DFT results

| Crystal | Space group | Functional | Result |
|---|---|---|---|
| RbNa<sub>2</sub>AgO<sub>2</sub> | Pnnm | r2SCAN meta-GGA | 4p orbital population per Rb atom (occupied states) 6.0; rubidium 4p band centre (filled states only, valence band top at zero) -10.53 eV; 4d orbital population per Ag atom (occupied states) 9.6; silver 4d band centre (filled states only, valence band top at zero) -3.39 eV; 2p orbital population per O atom (occupied states) 5.3; oxygen 2p band centre (filled states only, valence band top at zero) -1.16 eV |
| ScGa3 | P63/mmc | r2SCAN meta-GGA | magnitude of C<sub>Q</sub>(Ga) 2.59 MHz; frequency of the uppermost Ga NQR line 1.34 MHz |
| KP<sub>15</sub> | P-1 | r²SCAN+rVV10 | in-plane conduction-band effective mass 0.90 m_0; density of states effective mass for electrons 1.1 m_0; conduction band effective density of states N<sub>c</sub> at 300 K 3e+19 cm⁻³; E<sub>CB2</sub> − E<sub>CB1</sub> 0.15 eV; effective hole mass 3.5 m_0; in-plane hole effective mass 2.7 m_0 |
| ordered Ba<sub>0.75</sub>Ca<sub>0.25</sub>Ag | P4/mmm | r2SCAN meta-GGA | reflectivity for light of wavelength 450 nm 48 %; reflectivity for light of wavelength 550 nm 42 %; reflectivity for light of wavelength 633 nm 34 %; reflectivity for light of wavelength 650 nm 35 % |
| K<sub>3</sub>HgNi<sub>2</sub>F<sub>9</sub> | P-3m1 | r²SCAN+U | 2p orbital population per F atom (occupied states) 5.8; fluorine 2p band centre (filled states only, valence band top at zero) -2.67 eV |
| K<sub>2</sub>Li<sub>2</sub>PaS<sub>4</sub> | C2/m | r2SCAN meta-GGA | electron effective mass m* 6.60 m_0 |
| CsGeF<sub>5</sub> | Imma | r2SCAN meta-GGA | magnitude of C<sub>Q</sub>(Ge) 78.6 MHz; frequency of the uppermost Ge NQR line 13.1 MHz |
| Na2CeCl5 | Cmcm, No. 63 | r²SCAN+U | E<sub>hull</sub> 68 meV/atom; mass per unit volume 2.37 g cm⁻³ |
| Y<sub>3</sub>PdZn<sub>8</sub> | R3m | r2SCAN meta-GGA | plasma energy 3.38 eV; square root of the mean-square Fermi velocity 4.29 ×10⁵ m/s; ρ<sub>0λ</sub> product 19.3 ×10⁻¹⁶ Ω m²; lowest free-carrier plasma energy 3.16 eV; maximum plasma energy ħω_p 3.48 eV; ρ × λ (best axis) 18.0 ×10⁻¹⁶ Ω m² |
| LaMnC2 | Amm2 | r2SCAN meta-GGA | μ_0M_s 0.46 T; Fermi-level spin polarization 19 % |
| La<sub>2</sub>Pd<sub>4</sub>GeSb<sub>3</sub> | P-4m2 | r2SCAN meta-GGA | calculated band-gap energy (incl. SOC) 0.00 eV |
| Zr4CAs2N | P-3m1 | r2SCAN meta-GGA | real part of the dielectric function at 633 nm 3.6; imaginary part of the dielectric function at 633 nm 16 |
| Mn7B3 | P63mc | r2SCAN meta-GGA | orbital-resolved DOS at E<sub>F</sub> for Mn 3d (eV⁻¹ per Mn atom) 0.61; orbital-resolved DOS at E<sub>F</sub> for B 2p (eV⁻¹ per B atom) 0.18 |
| In4ICl3 | Cmmm | r²SCAN+rVV10 | main component V<sub>zz</sub> of the EFG tensor at I 0.87 ×10²¹ V/m²; quadrupole asymmetry parameter for iodine 0.52; magnitude of C<sub>Q</sub>(I) 14.4 MHz; frequency of the uppermost I NQR line 4.13 MHz |
| C<sub>16</sub>H<sub>14</sub>N<sub>2</sub>O<sub>4</sub>Zn | P-1 | r²SCAN+rVV10 | bulk/shear modulus ratio 4.88; longitudinal sound velocity v<sub>L</sub> 4.49 km/s; transverse speed of sound 1.80 km/s; average sound velocity 2.04 km/s; Debye temperature θ<sub>D</sub> 280 K; κ<sub>L</sub>,min 0.96 W/mK |
| K2NaLiI4 | Imma | r²SCAN+rVV10 | magnitude of C<sub>Q</sub>(Li) 0.016 MHz; frequency of the uppermost Li NQR line 0.008 MHz |